First-principles data

compound, space group, case, functional, remark, result
wurtzite AlN, -, "Al-site Be (BeAl), ground-state structure at each charge state q", DD-r2SCAN, not checked against measurements, "lowest principal value of the force dipole tensor at defect charge q = -1, Fermi level at the top of the valence band (positive when it dilates the crystal) -10.9 eV; intermediate principal value of the elastic dipole tensor (positive = expansive) for charge state -1, Fermi level at the VBM -1.7 eV; largest principal elastic dipole component, q = -1, Fermi level referenced to and set at the VBM (positive sign for lattice dilation) -1.7 eV"
gaseous Co(NH2NH)Cp, -, -, PBE0-D3(BJ)//ωB97X-D3(BJ), -, energy of the quartet relative to the doublet 15.3 kJ/mol
clean aluminum (111) surface, -, "reaction Mo(CO)6 → Mo(CO)5* + CO* (dissociative adsorption), 1.10 nm² surface cell", RPBE//r2SCAN+rVV10, r2SCAN+rVV10 missed its lab check on barriers, activation barrier from the adsorbed state 1.35 eV; transition-state energy relative to the separated reactants 1.54 eV; reverse barrier 0.80 eV; overall energy barrier (largest rise from any state to a later one) 1.54 eV
Ta(N(CH3)2)5(NH) adsorbed on N-terminated ε-TaN(10-11), -, -, rev-vdW-DF2, -, "shortest Ta-N distance (adsorbate Ta, surface N) 2.56 angstrom; shortest Ta-Ta bond length at the adsorbate/surface interface 3.18 angstrom; shortest C-Ta distance (adsorbate C, surface Ta) 2.73 angstrom; shortest H-Ta distance (adsorbate H, surface Ta) 2.11 angstrom; shortest N-Ta distance (adsorbate N, surface Ta) 2.15 angstrom; largest Ta-N bond length inside the adsorbate 2.56 angstrom"
Al2O3 on Al0.25Ga0.75N(0001), -, O atom (bonded to 3 Al at 1.75 to 1.89 Å; 5.3 Å from the defect's centre; 3.4 Å into the amorphous Al2O3 from the interface at the Ga face (0001) of Al0.25Ga0.75N) at an O vacancy (charge +1; spin moment 1 μB; 4.8 Å into the amorphous Al2O3 from the interface at the Ga face (0001) of Al0.25Ga0.75N) in a stack, PBEsol ΔSCF on HSE06 geometries, atoms' shifts narrowly missed their lab check; one small model of the interface; the glass has partly ordered; atoms move off their sites, "initial-state term of the O 1s XPS chemical shift, measured from the mean peak position within the amorphous Al2O3 layer of the model without the defect 0.23 eV; final-state contribution to the O 1s core-level shift relative to the mean line inside defect-free amorphous Al2O3 0.02 eV"
"the aqueous conversion of [VO2(H2PO4)(OH)]⁻ (tetrahedral, singlet, ligand bound by 1 phosphoryl O, protonated at phosphoryl O ×2) to [VO2(HPO4)(H2O)]⁻ (trigonal bipyramidal, singlet, ligand bound by 2 phosphoryl O, protonated at phosphoryl O)", -, "balanced by liquid water; ligand, in any protonation state: phosphate", LC-ωPBE-D3(BJ)/SMD//B3LYP-D4 with no outer waters, not checked against measurements, standard free energy change ΔG° at 25 °C 10.6 kJ mol⁻¹
As-doped wurtzite Al0.67Sc0.33N (4.17% anion substitution), -, "stress-free, Al32Sc16N46As2 SQS supercell, one configuration", r2SCAN, -, ε⊥(0) relative to c at fixed strain 10.04; static dielectric constant along c at fixed strain 12.86
gaseous CoCl2(OMe2), -, -, ωB97M-V//PBE0-D3(BJ), -, ground-state spin multiplicity 4
the gas-phase dissociative ionization e⁻ + MeOH → CH3 + OH⁺ + 2 e⁻, -, parent molecule: methanol, r2SCAN-D4//ωB97X-D3(BJ), -, thermochemical threshold at 0 K 16.61 eV
amorphous InGaZnO_x (In/Ga/Zn molar ratio 5/1/3), -, "O atom (bonded to 3 In; 3.24 Å from the defect) at an O vacancy (charge +2; the missing O was bonded to 3 In and 1 Zn; nearest metals In at 2.3 Å, In at 2.7 Å, Zn at 2.7 Å, In at 2.8 Å and In at 3.4 Å)", r2SCAN, "not checked against measurements; a learned potential made the glass; includes a lasting rearrangement of the glass; without the cell's charged background, about 0.2 eV higher per unit of positive charge; with the core hole its sign may differ", initial-state O 1s binding energy relative to the average for oxygen in the defect-free film -0.42 eV; defect-induced initial-state shift in the O 1s binding energy of the same atom -0.06 eV
an isolated pair of neutral Mn and I atoms, -, "lowest electronic state found, relative to the separate atoms", scalar-relativistic ωB97M-V, not checked against measurements, interaction energy at a separation of 2.2 Å -1.359 eV
Ru, P63/mmc, under isotropic tensile stress, r2SCAN, past the first instability in r2SCAN, hydrostatic tensile stress at a mean linear strain of 10% 47.4 GPa; hydrostatic tensile stress at a mean linear strain of 12% 49.1 GPa; hydrostatic tensile stress at a mean linear strain of 14% 49.4 GPa; hydrostatic tensile stress at a mean linear strain of 16% 48.7 GPa; hydrostatic tensile stress at a mean linear strain of 18% 47.4 GPa
gas-phase ion-pair formation e⁻ + SiH3(iPr) → SiH3⁻ + iPr⁺ + e⁻, -, -, r2SCAN-D4//ωB97X-D3(BJ), not checked against measurements, thermochemical threshold at 0 K 9.20 eV
gas-phase dissociation Hdmap → dmap + H, -, "parent molecule: 1-dimethylamino-2-propanol, dmap: 1-dimethylamino-2-propoxyl radical", r2SCAN-D4//ωB97X-D3(BJ), not checked against measurements, bond dissociation energy (BDE) at 0 K 4.04 eV
the aqueous cleavage of the Si-O bond of SiF3-OB(OH)3⁻ (a cluster model of borosilicate glass) by H3PO4, -, "3 further explicit waters, etchant at 1 mol/L, associative path", ωB97M-V/SMD//B3LYP-D4, this method missed its lab check, gas-phase electronic contribution to the activation free energy at 25 °C 132.1 kJ mol⁻¹; implicit solvation contribution to the free energy barrier at 25 °C -112.2 kJ mol⁻¹; ZPE contribution to ΔG‡ at 25 °C -1.1 kJ mol⁻¹; thermal enthalpy contribution to the Gibbs free energy of activation at 25 °C -6.0 kJ mol⁻¹; entropic barrier −TΔS‡ at 25 °C 14.2 kJ mol⁻¹
pristine amorphous HfO2 surface, -, "ligand transfer O* + COCl2 → O-COCl* + Cl*, which hands Cl to a top Hf atom (originally bonded to 5 O), 1.19 nm² surface cell", HSE06-D3(BJ)//r2SCAN+rVV10, not checked against measurements; one patch of a glass that a learned potential made, intrinsic activation energy (relative to the adsorbed reactant) 0.47 eV; transition-state energy relative to the separated reactants -0.63 eV; reverse barrier 2.77 eV